At the r²SCAN level, a Ga atom (bonded to 4 O; 2.96 Å from the defect) at an O vacancy holding one H (charge -1; as H on metal; the missing O was bonded to 3 In and 1 Ga; nearest metals In at 1.6 Å, In at 1.8 Å, In at 2.2 Å, Zn at 3.5 Å and Ga at 3.6 Å) in InGaZnO<sub>4</sub> (amorphous) (remark: such values missed their lab check; a learned potential made the glass; metals trap two of the electrons, and in HSE06 such forms are almost never as stable as charge +1) shows a quadrupole coupling C_Q of ⁷¹Ga of 21.1 MHz and a field-gradient asymmetry η of 0.44.